Task: estimate the DFT-r2SCAN result for Ag₅ZnAl₆ [C2/m].
Answer: colour parameter L* 89, a* (CIELAB colour) 2, CIE 1976 b* coordinate 2 and CIELAB chroma C* 3

Task: estimate the DFT-r2SCAN result for TiCoRhAl [F4̄3m].
Answer: colour parameter L* 76, a* (CIELAB colour) -2, CIE 1976 b* coordinate -3 and CIELAB chroma C* 4

Q: What does DFT-r2SCAN give for PaNiAs [P6̄m2]?
A: The colour parameter L* is 77, the a* (CIELAB colour) is 1, the CIE 1976 b* coordinate is 2 and the CIELAB chroma C* is 2.

Q: What does r²SCAN+rVV10 give for La₆IrS₅ [C2/m]?
A: The colour parameter L* is 48, the a* (CIELAB colour) is 17, the CIE 1976 b* coordinate is -18 and the CIELAB chroma C* is 25.

Task: estimate the DFT-r2SCAN result for BaPa₄O₁₀ [I4/mmm].
Answer: colour parameter L* 38, a* (CIELAB colour) 3, CIE 1976 b* coordinate -10 and CIELAB chroma C* 10

Q: What does DFT-r2SCAN give for Ag2ZnInS4 [I-4]?
A: The colour parameter L* is 41, the a* (CIELAB colour) is 0.00, the CIE 1976 b* coordinate is -11 and the CIELAB chroma C* is 11.

Task: estimate the DFT-r2SCAN result for Ca₂YHfP₄ [P2/m].
Answer: colour parameter L* 66, a* (CIELAB colour) -2, CIE 1976 b* coordinate 4 and CIELAB chroma C* 5

Q: What does r²SCAN+rVV10 give for rock-salt PuBi?
A: The colour parameter L* is 66, the a* (CIELAB colour) is 7, the CIE 1976 b* coordinate is 2 and the CIELAB chroma C* is 8.

Q: What does DFT-r2SCAN give for Mn4AlGeC2 [P-6m2]?
A: The colour parameter L* is 78, the a* (CIELAB colour) is 1, the CIE 1976 b* coordinate is 6 and the CIELAB chroma C* is 6.

Task: estimate the DFT-r2SCAN result for Ti₂Pt₄Cu₃ [C2/m].
Answer: colour parameter L* 80, a* (CIELAB colour) 2, CIE 1976 b* coordinate 1 and CIELAB chroma C* 2

Q: What does DFT-r2SCAN give for AgAu₅Si [P4/mmm]?
A: The colour parameter L* is 89, the a* (CIELAB colour) is -1, the CIE 1976 b* coordinate is 16 and the CIELAB chroma C* is 16.

Task: estimate the DFT-r2SCAN result for MgZn₃ [R3̄m].
Answer: colour parameter L* 89, a* (CIELAB colour) 1, CIE 1976 b* coordinate -3 and CIELAB chroma C* 3

Task: estimate the DFT-r2SCAN result for Ag₂Ga₃Al₆ [R3̄m].
Answer: colour parameter L* 96, a* (CIELAB colour) 0.00, CIE 1976 b* coordinate 1 and CIELAB chroma C* 1

Q: What does DFT-r2SCAN give for Zr₅CP₃ [P6₃/mcm]?
A: The colour parameter L* is 78, the a* (CIELAB colour) is -1, the CIE 1976 b* coordinate is 6 and the CIELAB chroma C* is 6.

Q: What does DFT-r2SCAN give for Ca2Ag17 [R-3m]?
A: The colour parameter L* is 95, the a* (CIELAB colour) is -1, the CIE 1976 b* coordinate is 4 and the CIELAB chroma C* is 4.

Task: estimate the DFT-r2SCAN result for Y₄InGa₁₂ [Im3̄m].
Answer: colour parameter L* 87, a* (CIELAB colour) 0.00, CIE 1976 b* coordinate 3 and CIELAB chroma C* 3

Q: What does DFT-r2SCAN give for CaY₃Pt₄ [I4/mmm]?
A: The colour parameter L* is 78, the a* (CIELAB colour) is 1, the CIE 1976 b* coordinate is 17 and the CIELAB chroma C* is 17.

Task: estimate the DFT-r2SCAN result for LaPd₂Ga₃ [P6/mmm].
Answer: colour parameter L* 79, a* (CIELAB colour) 6, CIE 1976 b* coordinate 9 and CIELAB chroma C* 11

Q: What does DFT-r2SCAN give for Ca₃Pd₂Si₄ [C2/m]?
A: The colour parameter L* is 72, the a* (CIELAB colour) is 2, the CIE 1976 b* coordinate is -2 and the CIELAB chroma C* is 3.

Q: What does DFT-r2SCAN give for Mg₃ZrRh₄ [R3̄m]?
A: The colour parameter L* is 77, the a* (CIELAB colour) is 0.00, the CIE 1976 b* coordinate is 1 and the CIELAB chroma C* is 1.

Task: estimate the DFT-r2SCAN result for HfTi₅Mn₄ [P4/mmm].
Answer: colour parameter L* 75, a* (CIELAB colour) 1, CIE 1976 b* coordinate -1 and CIELAB chroma C* 1

Task: estimate the DFT-r2SCAN result for Pd5Bi6 [Immm].
Answer: colour parameter L* 80, a* (CIELAB colour) 4, CIE 1976 b* coordinate 5 and CIELAB chroma C* 7

Q: What does r²SCAN+rVV10 give for Sm2Te5 [Cmcm]?
A: The colour parameter L* is 64, the a* (CIELAB colour) is 23, the CIE 1976 b* coordinate is 0.00 and the CIELAB chroma C* is 23.

Task: estimate the DFT-r2SCAN result for Hf₆IrBi₂ [P6̄2m].
Answer: colour parameter L* 78, a* (CIELAB colour) 1, CIE 1976 b* coordinate 4 and CIELAB chroma C* 4

Task: estimate the DFT-r2SCAN result for Sr₃Ga₂Si₄ [C2/m].
Answer: colour parameter L* 74, a* (CIELAB colour) 0.00, CIE 1976 b* coordinate -2 and CIELAB chroma C* 2

Q: What does DFT-r2SCAN give for Y₈CO₄N₃ [R3̄m]?
A: The colour parameter L* is 47, the a* (CIELAB colour) is 54, the CIE 1976 b* coordinate is 12 and the CIELAB chroma C* is 55.

Task: estimate the DFT-r2SCAN result for SrRhZnGa [R3m].
Answer: colour parameter L* 77, a* (CIELAB colour) 1, CIE 1976 b* coordinate 2 and CIELAB chroma C* 2

Q: What does DFT-r2SCAN give for Sr2Rh3Zn [R-3m]?
A: The colour parameter L* is 81, the a* (CIELAB colour) is -2, the CIE 1976 b* coordinate is 5 and the CIELAB chroma C* is 5.

Q: What does DFT-r2SCAN give for La₄IrGa₃ [Pmm2]?
A: The colour parameter L* is 78, the a* (CIELAB colour) is 1, the CIE 1976 b* coordinate is 2 and the CIELAB chroma C* is 2.

Q: What does DFT-r2SCAN give for AgCu₂SbSe₄ [I4̄2m]?
A: The colour parameter L* is 62, the a* (CIELAB colour) is -1, the CIE 1976 b* coordinate is -6 and the CIELAB chroma C* is 6.

Q: What does DFT-r2SCAN give for Ba2Ag2Sn [C2/c]?
A: The colour parameter L* is 77, the a* (CIELAB colour) is 0.00, the CIE 1976 b* coordinate is 7 and the CIELAB chroma C* is 7.

Task: estimate the DFT-r2SCAN result for Mo₂IrPd [Pmm2].
Answer: colour parameter L* 82, a* (CIELAB colour) -1, CIE 1976 b* coordinate -1 and CIELAB chroma C* 1